Ca2ScPd3, (101) slab, ca. 10 Å thick, in the ordered crystal's own setting, outermost Ca sites occupied by La by MVS → work function 2.90 eV
Ag3Al5 [#1] by HSE12s → density of states within about 0.4 eV of the Fermi level 0.244 states/eV per atom